Computed values

crystal	symmetry	functional	bulk elastic modulus [GPa]
Mo₄ZnGeC₂	P6̄m2	r²SCAN	208
double perovskite Sr₂CuTeO₆	-	r²SCAN	133
W2Co5Ir	Amm2	r²SCAN	255
ThMn₂Ge₂	I4/mmm	r²SCAN	98
Y3Cu2B2N3	I4/mmm	r²SCAN	172
Ni₅Si₃	Cmmm	r²SCAN	222
Mg5AgAu4	P4/mmm	r²SCAN	87
TiCr₃Al₂C₂	P3m1	r²SCAN	154
Zn₃Ni₂Mn₄O₁₂	C2/c	r2SCAN+U	183
K2IrCl5·H2O	Pnma	r²SCAN	18
LaYSeS	R3m	r²SCAN	82
RhIr₂	Immm	r²SCAN	349
TmCuPb	P63mc	r²SCAN	80
Dy₃Ni₇B₂	P6₃/mmc	r²SCAN	151
SrAg₂Se₂	P3̄m1	r2SCAN+rVV10	56
NiMnSbO₆	P3̄1c	r2SCAN+U	160
Pd₄Ge	P1̄	r²SCAN	164
CaPdAl₅	P4/mmm	r²SCAN	83
Y3Ge3Si2	P-62m	r²SCAN	80
Zr₂Mn₃Fe	C2	r²SCAN	89
Ta₆W₅Ru	Immm	r²SCAN	263
Sr₂HfO₄	P4₂/ncm	r²SCAN	129
Rh₄Cu₂B₃	Amm2	r²SCAN	238
Zr₂MoAl₃	R3̄m	r²SCAN	138